DFT results

[r2SCAN meta-GGA] Ta4C3As2 (space group P-3m1): crystallographic density Dx = 11.30 g/cm³, cohesive energy Ec = 7.24 eV per atom, density of states at the Fermi level = 0.413 per eV per atom
[r2SCAN+rVV10] chrysoberyl (BeAl2O4): crystallographic density Dx = 3.72 g/cm³, energy relative to the most stable decomposition products = -16 meV/atom, cohesive energy Ec = 6.54 eV per atom; vs experiment: density = 3.76 g/cm³ (orthorhombic, theoretical density)